First-principles data

Within HSE, YAgSe2 (P2_12_12_1, no. 19) is found to have a theoretical band gap of 2.05 eV.
Within r2SCAN+U, Ni2InSbO6 (R3, no. 146) is found to have a volume of 11.2 Å³ per atom.
vacancy-ordered double perovskite Cs2TeI6 was studied in r2SCAN+rVV10, averaged at 300 K, where its mean hole mass equals 1.32 mₑ.
Within a calculation of effective masses (r2SCAN on HSE06's structure, without spin-orbit coupling), YZr2TaO8 (P2/c) is found to have a distance from the holes' edge to the other spin's of 0.00 eV.